Within PBEsol, a (110) film of LuSe (about 10 Å thick, with Sn for the outermost Lu) is found to have a density of states within about 0.2 eV of the Fermi level of 0.478 states/eV per atom.

hafnium ditelluride (HfTe2) (P-3m1) was studied in LDA, where its density of states within about 0.2 eV of the Fermi level equals 0.303 states/eV per atom and its mean Fermi velocity equals 5.205 10⁵ m/s.

the (10-10) GaAl surface (R-3m) (6.7 Å slab) was studied in PBE+D3 (remark: doubtful), where its density of states within about 0.2 eV of the Fermi level equals 0.392 states/eV per atom.

The (001) surface of β-FeB (Pnma) (7.9 Å film) was studied in PBEsol, where its density of states within about 0.2 eV of the Fermi level equals 0.662 states/eV per atom, its spin polarisation near the Fermi level equals -43.29 % and its largest spin moment on one atom equals 1.847 μB.

AuCu3-type YIn3 (Pm-3m) was studied in r2SCAN+rVV10, where its density of states within about 0.2 eV of the Fermi level equals 0.454 states/eV per atom.

the (11-20) CoAgCu2 surface (P-6m2) (3.9 Å slab) was studied in r2SCAN, where its density of states within about 0.2 eV of the Fermi level equals 0.405 states/eV per atom, its spin polarisation near the Fermi level equals -37.50 % and its largest spin moment on one atom equals 2.003 μB.

Within PBEsol, the (0 1 0) FeNiB2 surface (Amm2) (8.6 Å slab) is found to have a density of states within about 0.2 eV of the Fermi level of 0.567 states/eV per atom, a spin polarisation near the Fermi level of -23.17 % and a largest spin moment on one atom of 1.866 μB.

Within PBEsol, a (010)-oriented film of titanium monosilicide (TiSi) (thickness ≈ 8 Å, Nb substituted for the outermost Ti) is found to have a density of states within about 0.2 eV of the Fermi level of 0.790 states/eV per atom.

the (1 1 0) L21 NbRu2Al surface (8.7 Å slab) was studied in rev-vdW-DF2, where its density of states within about 0.2 eV of the Fermi level equals 0.586 states/eV per atom.

Within LDA, MnP-type ruthenium monophosphide is found to have a density of states within about 0.2 eV of the Fermi level of 0.529 states/eV per atom.

A (3 1 1) slab of rhodium metal (Rh) (11.4 Å slab) was studied in PBEsol, where its density of states within about 0.2 eV of the Fermi level equals 1.553 states/eV per atom.

The (110) surface of TiTaRu2 (Fm-3m) (8.8 Å film) was studied in r2SCAN+rVV10 (remark: doubtful), where its density of states within about 0.2 eV of the Fermi level equals 0.647 states/eV per atom.